crystal & symmetry & functional & magnetization M [μ_B/atom] \\
\hline
ScPuO$_4$ & R-3m & DFT-r2SCAN & 0.50 \\
Fe$_2$CrCl$_8$ & Cm & r2SCAN+U+rVV10 & 0.55 \\
Ti6InSn & Amm2 & DFT-r2SCAN & 0.00 \\
Cu$_3$ReBr$_2$F$_6$ & C2/m & DFT-r2SCAN & 0.17 \\
C$_5$H$_{11}$GdO$_8$ & P2$_1$/m & r2SCAN+rVV10 & 0.28 \\
Ta$_4$FeAs & P4/mcc & DFT-r2SCAN & 0.03 \\
RuO(SO$_4$) & C2/c & DFT-r2SCAN & 0.00 \\
SrTcF6 & R-3m & DFT-r2SCAN & 0.38 \\
Ag$_2$MnGeS$_4$ & I-42m & DFT-r2SCAN & 0.00 \\
Y$_2$ZrNi$_9$ & R-3m & DFT-r2SCAN & 0.12 \\
PbTc2O6 & R-3m & DFT-r2SCAN & 0.00 \\
Hg2CdF8 & P-1 & r2SCAN+rVV10 & 0.00 \\